Computed values

one excess H₂O, molecular or hydrolysed into two hydroxyls, in a-GaZnO (Ga:Zn = 5:1), at a site beside a void where it rests at charge 0 as a whole molecule, with O bonded to Ga at 2.14 Å, Fermi level at the conduction band minimum, against water vapour by HISS (remark: a learned potential made the glass; not checked against measurements, and a related check on crystals missed; without dispersion; one site in one model) -> formation energy of the defect in the 0 charge state -0.17 eV
amorphous phase of In-Ga-Zn-O with 2:1:1 cation stoichiometry, In atom (neighbours O at 2.03, 2.07, 2.12, 2.15 and 2.16 Å; nearest metal In at 3.14 Å; 4.92 Å from the defect) at an O vacancy with one H 3.2 Å away (charge 0; as H on metal; the missing O was bonded to 2 Ga and 1 Zn; the metals nearest to the vacant site are Ga at 1.8 Å, In at 1.9 Å, Zn at 1.9 Å, Ga at 3.2 Å and Ga at 3.3 Å) by r2SCAN meta-GGA (remark: a learned potential made the glass; this form is never the stable one in HSE06) -> N_s↑ − N_s↓ in the atom's PAW sphere 0.003 electrons, l = 1 projected spin population in the atom's PAW augmentation sphere 0.001 electrons, d spin density integrated over the atom's PAW sphere 0.001 electrons
F/H-terminated AlN(10-10) (one F per surface Al, one H per surface N), etch step *Al + *NH + HF(g) + H2O(g) → *Al-F + *NH-H + H2O(g) (HF splitting its H-F bond over Al and NH, with H2O as the proton's relay), supercell cross-section 0.93 nm² by HSE06-D3(BJ)//r2SCAN+rVV10 (remark: the saddle covers only a later part of the step) -> calculated thin-slab energy gap at the reaction saddle point, taking surface states into account 6.01 eV
formation of SiH2I* and I* from SiH2I2* on the Co/Si-terminated CoSi(100) slab with CO preadsorbed at a surface density of 3.4 nm⁻², cell cross-section 1.17 nm^2 by rev-vdW-DF2 -> transition-state Si–I bond length for the bond being broken 3.24 Å, abs(ν_imag) at the TS, rigid slab 29 cm-1, net Bader charge of the adsorbate at the transition state -0.19 e, ΔE_ZPE‡ for the forward reaction 0.00 eV